First-principles data

Cu₇Ni in I4/mmm by SG4 → bulk modulus B_0 173 GPa
AuCoCu₂In₈ in I4/mmm by PET-OMat-S (machine-learned potential) → bulk modulus B_0 59 GPa